With r2SCAN meta-GGA, we obtain for the (001) surface of FePd3Cu (Cmcm) (5.8 Å film) a calculated band gap of 0.0 eV.
Calculations on a (101)-oriented slab of CdO (approx. thickness 10 Å, Hg instead of the outermost Cd) with HSE06 hybrid DFT yield a calculated smallest direct gap of 2.302 eV.
Calculations on the V<sub>Ta</sub><sup>0</sup> defect (site 3 of 3) in WTa<sub>3</sub>S<sub>7</sub>Se (Cm) (relative to the pure elements, supercell of 36 atoms) with r²SCAN+rVV10 yield a formation energy of 6.0 eV.
Calculations on the (110) surface of Zn<sub>2</sub>AgPd (Fm-3m) (thickness t = 8.7 Å) with HISS yield a calculated band gap of 0.0 eV.
With HSE06 hybrid DFT, we obtain for the (100) surface of PdEuKO<sub>3</sub> (C2/m) (thickness t = 6.3 Å) (remark: doubtful: it includes the strain energy of another functional's geometry) a surface energy of 0.6 J/m².
Calculations on Be<sub>7</sub>MgC<sub>4</sub> (P-43m) with SG4 yield a bulk modulus of 185 GPa.
With DFT (PBEsol), we obtain for NiSrSi<sub>2</sub> (P2<sub>1</sub>/m) a calculated band gap of 0.0 eV.
With r2SCAN meta-GGA, we obtain for the (0001) surface of Au<sub>2</sub>Sb (P6<sub>3</sub>/mmc) (thickness t = 12.8 Å) a density of states within about 0.2 eV of the Fermi level of 0.432 states/eV per atom.
With DFT (PBEsol), we obtain for Cs2Fe2IBr5 (Cm) a formation energy of -1.1 eV per atom.
With r²SCAN+D3(BJ), we obtain for the V<sub>In</sub><sup>0</sup> defect in InTi<sub>3</sub> (Fm-3m) (32-atom cell, Ti-rich growth conditions) (remark: doubtful: it includes the strain energy of another functional's geometry) a formation energy of 2.5 eV.
With DFT (PBEsol), we obtain for InGaAl4As6 (Cm) a mean electron effective mass of 0.08 electron masses.
Calculations on Pb<sub>6</sub>S<sub>5</sub>Se (C2/m) with HLE16 (remark: doubtful) yield a hole mass (harmonic mean over directions) of 0.242 m_e.
Calculations on the (110) surface of CuPdZrMg (F-43m) (thickness t = 11.3 Å) with r2SCAN meta-GGA (remark: doubtful) yield a density of states within about 0.2 eV of the Fermi level of 0.722 states/eV per atom.
With HSE12s, we obtain for the Ga<sub>B</sub> defect in Rh<sub>2</sub>ThB<sub>2</sub>C (I4/mmm) (1 out of 10) a density of states within about 0.4 eV of the Fermi level of 0.157 states/eV per atom.
With r²SCAN+rVV10, we obtain for the (11-20) surface of SrLaTeSe (R3m) (11.0 Å film) a work function of 2.3 eV.
With HSE06 hybrid DFT, we obtain for the (101) surface of Ta<sub>3</sub>B<sub>2</sub> (P4/mbm) (thickness t = 7.2 Å) a calculated band gap of 0.0 eV.
With r2SCAN meta-GGA, we obtain for a neutral Cu-on-Ni antisite (next to 2 Cu and 10 Ni) in Ni8Cu (I4/mmm) (27-atom cell) a mean outward shift of the defect site's first shell of neighbours of 0.010 Å and a largest shift of a host atom of 0.020 Å.
Calculations on CoMn<sub>2</sub>B<sub>2</sub> (Cmmm) with DFT-LDA yield a density of states within about 0.4 eV of the Fermi level of 0.886 states/eV per atom, a spin polarisation near the Fermi level of -1.89 % and a largest spin moment on one atom of 1.468 μB.
With DFT (PBEsol), we obtain for the Fe<sub>Si</sub> defect in monoclinic Cu<sub>2</sub>SiS<sub>3</sub> (Cc) (1 out of 6) a calculated gap between filled and empty levels of 0.000 eV.
With DFT (PBEsol), we obtain for the Ga<sub>Hg</sub> defect in HgCd<sub>3</sub>S<sub>3</sub>Se (Cm) (1 out of 4) a calculated widest gap near the Fermi level of 0.301 eV and a calculated gap between filled and empty levels of 0.000 eV.
Calculations on Ag<sub>4</sub>SiGeSe<sub>2</sub>Te<sub>4</sub> (Cm) with r2SCAN meta-GGA (remark: doubtful: the gap is so narrow that the bands may be inverted) yield a mean electron effective mass of 0.10 electron masses.
With MACE-MPA-0 (machine-learned potential), we obtain for InCd<sub>3</sub>Ir<sub>2</sub>Sr<sub>4</sub> (Cm) a formation energy of -0.3 eV per atom.
Calculations on Cs<sub>2</sub>GeCl<sub>5</sub>Br (I4mm) with HISS yield a calculated smallest direct gap of 3.775 eV and a hole mass (harmonic mean over directions) of 1.719 m_e.
Calculations on the Si<sub>W</sub><sup>0</sup> defect in MoWSiGe<sub>3</sub> (Amm2) (relative to the pure elements, supercell of 36 atoms) with BEEF-vdW (remark: doubtful: it includes the strain energy of another functional's geometry) yield a formation energy of 3.9 eV.